Q: What does r2SCAN+rVV10 give for the band of the antisymmetric deformation of CH3 bonded to O (2 modes per cell) at the reacting site after the step O-H* + SiMe3(OMe) → O-SiMe2(OMe)* + CH4 on amorphous SiO2 with 4.1 OH per nm² (1.5 nm² cell) (remark: such values missed their lab check in r2SCAN+rVV10; one small patch, and a learned potential made the glass; the product may have lower forms)?
A: The position of the band's lowest-lying mode in the harmonic approximation is 1482 cm^-1 and the harmonic wavenumber of the highest mode in the band is 1491 cm^-1.